Compound	Space group	System	Theory	Atomic volume [Å^3/atom]
rhombohedral Ta4B3	#160	-	PET-OMAD-S (machine-learned potential)	13
rhombohedral PbSnPBi	#160	2 GPa	PBE	32